First-principles data

[DD-r²SCAN] ZnO, Pd_Zn center, net spin moment: 2 μB for charge +2, 3 μB for charge +1: double donor level (2+/+) above Ev = 0.30 eV, double donor level (2+/+) below Ec = 3.04 eV
[G₀W₀@r²SCAN + r²SCAN relaxation energies] CuAu-ordered GaAlAs2 (space group P-4m2), Ru on Al's site, an ordered alloy (remark: less sure for a partly filled d or f shell; not converged with the cell's size; not checked against measurements): donor level (+/0) above Ev = 1.01 eV
[r²SCAN] wurtzite AlN (space group P63mc), C on N's site next to interstitial H, in its lowest form at each charge (remark: the pair may not be bound; not checked against measurements): transition level (0/2-) above Ev = 3.88 eV, rate of change with pressure of ET − EV for the (0/-2) level = 12 meV/GPa, pressure dependence of the (0/-2) level depth below EC, d(EC − ET)/dP = 30 meV/GPa
[r²SCAN with HSE06 band edges + a hydrogenic model with r²SCAN's band mass] anatase TiO2 (space group I41/amd), Si on O's site (remark: the host's gap is unsure): triple donor level (3+/2+) above Ev = 3.59 eV, triple donor level (3+/2+) below Ec = 0.04 eV, double donor level (2+/+) above Ev = 3.62 eV, double donor level (2+/+) below Ec = 0.02 eV, donor level (+/0) above Ev = 3.63 eV, donor ionization energy (+/0) = 0.00 eV
[HSE06] beta-Si3N4 (space group P6_3/m, #176), O_N–Si_N center, lowest-energy structure taken separately for each charge (remark: not checked against measurements): double acceptor level (-/2-) above Ev = 4.32 eV, rate of change with pressure of ET − EV for the (-1/-2) level = -1 meV/GPa, pressure dependence of the (-1/-2) level depth below EC, d(EC − ET)/dP = 15 meV/GPa
[r²SCAN+rVV10 with spin–orbit coupling] interstitial titanium within the layer of free-standing single-layer 2H-WS2 (remark: the same atoms are lower as another defect; such values missed their lab check): double acceptor level (-/2-) above Ev = 2.30 eV, double acceptor level (-/2-) below Ec = -0.58 eV, (-1/-2) transition level referenced to vacuum = -3.43 eV
[DD-RSH-CAM + a hydrogenic model with r²SCAN's band mass] gamma-InSe, F_i center (remark: a lower state may be missing; this method missed its lab check): acceptor ionization energy (0/-) = 0.04 eV, acceptor level (0/-) below Ec = 1.41 eV
[rev-vdW-DF2] freestanding 1T-PtS2 monolayer with one Ti adatom (remark: the same atoms are lower as another defect; one charge is never the lowest in HSE06 (negative U); such values missed their lab check): donor level (+/0) above Ev = 0.15 eV, donor ionization energy (+/0) = 1.61 eV, (+1/0) transition level referenced to vacuum = -6.41 eV
[r²SCAN] GaAs, C_As–V_As center, lowest-energy structure taken separately for each charge: transition level (2+/0) above Ev = 0.02 eV, rate of change with pressure of ET − EV for the (+2/0) level = -93 meV/GPa, pressure dependence of the (+2/0) level depth below EC, d(EC − ET)/dP = 203 meV/GPa
[HSE06] alpha-quartz SiO2 (space group P3_221, #154), B_Si center, net magnetization 2 μB (q = +1), 1 μB (q = 0), metastable geometry for q = +1 (remark: the same atoms are lower as another defect): donor level (+/0) above Ev = 0.09 eV, donor ionization energy (+/0) = 7.74 eV
[r²SCAN with HSE06 band edges] α-Al2O3 (space group R-3c, #167), C_Al center (remark: the host's gap may be too narrow; this method missed its lab check): donor level (+/0) above Ev = 4.51 eV, donor ionization energy (+/0) = 3.60 eV, acceptor ionization energy (0/-) = 5.55 eV, acceptor level (0/-) below Ec = 2.56 eV, double acceptor level (-/2-) above Ev = 5.87 eV, double acceptor level (-/2-) below Ec = 2.24 eV
[G₀W₀@r²SCAN + r²SCAN+rVV10 relaxation energies] 2H-MoS2 (space group P6_3/mmc, #194), K_Mo center (remark: not converged with the cell's size; a lower state may be missing; not checked against measurements): double acceptor level (-/2-) above Ev = 0.67 eV